DFT (LDA) predicts that monoclinic Y<sub>2</sub>Al<sub>3</sub>As<sub>2</sub> (0 0 1) in #12 (7.0-Å-thick slab) has a DOS within ~0.2 eV of E<sub>F</sub> of 0.346 states/eV per atom. DFT-PBEsol predicts that hexagonal silver chloride (10-10) in #186 (7.3-Å-thick slab) has a theoretical band-gap energy of 1.4 eV. In the lab, bulk AgCl (Fm-3m) shows a band gap of 3.2 eV (298 K). DFT-PBE predicts that germanium (1 1 1) (H-capped slab of thickness 13.3 Å) has a distance between the slab's top and bottom atomic planes, not counting H of 10.67 angstrom and a closest contact distance among atoms other than hydrogen of 2.479 angstrom. PBEsol+D3(BJ) gives cubic Cs<sub>2</sub>TlInF<sub>6</sub> in #225 (remark: doubtful: the cell and its end members may not have kept one structure) a formation energy referenced to the Fm-3m phases of CsTlF<sub>3</sub> and CsInF<sub>3</sub> of -153.9 meV atom⁻¹. DFT (r2SCAN) predicts that tetragonal SrMgSe<sub>2</sub> in #123 has a formation energy per atom of -1.7 eV atom⁻¹. PET-MAD-S 1.6 (machine-learned potential) gives the (11-20) surface of WC-type TaC in P-6m2 (6.0 Å film) an E<sub>surf</sub> of 2.8 J m-2. When TaC (phase not stated) is measured, the mean surface energy is 1.29 J/m² (1373 K). WC gives cubic FeNi<sub>3</sub> in #225 a DOS within ~0.4 eV of E<sub>F</sub> of 1.190 states/eV per atom, a spin polarisation of the electronic states near the Fermi level of -54.62 % and a highest spin moment of any atom of 2.885 Bohr magnetons. In the lab, FeNi3 (Cu3Au type, Pm-3m) shows an ordered moment of 2.97 μB (for Fe, ordered, neutron diffraction). DFT (LDA) predicts that orthorhombic MgPbS<sub>2</sub> (0 1 0) in #59 (17.1-Å-thick slab) (remark: doubtful: it includes the strain energy of another functional's geometry) has an E<sub>surf</sub> of 0.3 J m-2. r2SCAN+rVV10 predicts that tetragonal Rh<sub>2</sub>CoNiAl<sub>4</sub> in #123 has a total magnetic moment per atom of 0.0 μB/atom. LAK predicts that GeSiO4 in C2 has a theoretical band-gap energy of 4.8 eV. PBE+SOC gives CsCl-type LiPb (1 1 0) (22.7-Å-thick slab) a theoretical band-gap energy of 0.0 eV. DFT (r2SCAN) gives cubic ordered Al<sub>0.25</sub>In<sub>0.75</sub> in #221 (remark: doubtful: the cell and its end members may not have kept one structure) a mixing enthalpy (reference states: Al and In, both in space group Fm-3m) of 141.3 meV atom⁻¹. DFT-PBEsol gives monoclinic sodium stannate in #15 an average distance between Sn and its 6 nearest neighbours of 2.109 angstrom. TASK predicts that Pb substituting for Li in LiH in Fm-3m (1 in 27) has a net μ<sub>spin</sub> per cell of 1 Bohr magnetons and a highest spin moment of any atom of 0.153 Bohr magnetons. PBE+D3(BJ) gives a niobium-for-tin substitution (NbSn) (site 1 of 4) in monoclinic ordered SnS<sub>1.25</sub>Se<sub>0.75</sub> in #6 (12.5% Nb doping) an a of 6.453 angstrom, a unit-cell edge length b of 3.740 angstrom, a unit cell dimension c of 11.76 angstrom, a mean distance between the dopant and its 6 nearest neighbours of 2.542 angstrom and a relative change in volume per atom of -0.373 %. DFT-PBE gives NaLiTaNbO6 in R3 a formation energy per atom of -2.7 eV atom⁻¹. DFT (r2SCAN) gives tetragonal Sr<sub>2</sub>CaMgF<sub>8</sub> in #139 an ε<sub>∞</sub> (isotropic average) of 2.172. optB88-vdW gives trigonal ordered Hg<sub>0.5</sub>Zn<sub>0.5</sub>S<sub>0.5</sub>Se<sub>0.5</sub> (11-20) in #156 (4.1-Å-thick slab) an electron affinity of 4.1 eV. MACE-MPA-0+D3(BJ) (machine-learned potential) gives the (010) surface of SnSiO4 in Pc (5.3 Å film) an E<sub>surf</sub> of 0.7 J m-2. DFT-PBE predicts that trigonal TiCr<sub>2</sub>Mo<sub>3</sub>N<sub>6</sub> in #162 has a density ρ of 7.693 g/cc, a ⟨d<sub>NN</sub>⟩ of 2.097 angstrom, an a of 4.900 angstrom, a unit cell dimension c of 5.437 angstrom, an average distance between Cr and its 6 nearest neighbours of 2.067 angstrom and an average distance between Ti and its 6 nearest neighbours of 2.089 angstrom. PBE0 predicts that ZnSiO3 in Ibam has a theoretical largest energy gap near the Fermi level of 6.140 eV and a theoretical HOMO-LUMO gap of 6.140 eV. optB88-vdW gives a two-dimensional crystal of CrWMo<sub>2</sub>As<sub>4</sub>I<sub>4</sub> (remark: doubtful) a vacuum work function of 3.4 eV. WC predicts that the (010) surface of Sb4Se3Te3 in C2/m (8.3 Å film) (remark: doubtful: it includes the strain energy of another functional's geometry) has an E<sub>surf</sub> of 0.5 J m-2. DFT-PBE gives cubic palladium diselenide in #205 a DOS within ~0.4 eV of E<sub>F</sub> of 0.549 states/eV per atom. DFT-PBEsol predicts that gallium arsenide has a shear modulus (VRH average) of 41.74 GPa, a Young's modulus (Voigt–Reuss–Hill average) of 104.7 GPa, an elastic constant C<sub>11</sub> of 109.5 GPa, an elastic constant C<sub>12</sub> of 51.36 GPa, an elastic constant C<sub>44</sub> of 53.18 GPa and a ν (Hill average) of 0.254. When it is measured, the shear modulus is 46.6 GPa, the Young's modulus is 120 GPa (zincblende), the C11 is 119 GPa (zincblende, 300 K, recommended value), the C12 is 53.8 GPa (zincblende, 300 K, recommended value), the C44 is 59.9 GPa (zincblende, single crystal, 77 K) and the Poisson's ratio is 0.23. PBE+D3(BJ) gives cubic spinel cadmium indate (remark: doubtful: it includes the strain energy of another functional's geometry) a formation energy per atom of -1.5 eV atom⁻¹. PW91 predicts that CuAgBr2 in P-4m2 (remark: doubtful: it includes the strain energy of another functional's geometry) has a formation energy referenced to the F-43m phases of AgBr and CuBr of 5.848 meV atom⁻¹. DFT-PBE predicts that the (1 0 0) surface plane of stishovite (silica) (8.5-Å-thick slab) has a ⟨d<sub>NN</sub>⟩ of 1.744 angstrom, a distance between the top and bottom atomic planes of the slab of 8.152 angstrom and a minimum nearest-neighbour distance of 1.700 angstrom. DFT (r2SCAN) gives the (010) surface of Cd3ZnTe4 in Cm (11.3 Å film) (remark: doubtful: it includes the strain energy of another functional's geometry) an E<sub>surf</sub> of 0.2 J m-2. DFT-PBEsol predicts that monoclinic ZrGe<sub>2</sub>Si<sub>3</sub>N<sub>8</sub> in #6 has a static k value of 11. optB86b-vdW predicts that a zinc-for-aluminum substitution (ZnAl) in cubic Mo<sub>6</sub>PtAl in #200 (on 1 of 4 sublattice sites) has a DOS within ~0.4 eV of E<sub>F</sub> of 0.718 states/eV per atom. DFT (r2SCAN) predicts that Pt substituting for Ru in hcp Ru in P63/mmc (1 in 36) (remark: doubtful: it includes the strain energy of another functional's geometry) has a substitution energy E<sub>sub</sub> of 0.0 eV.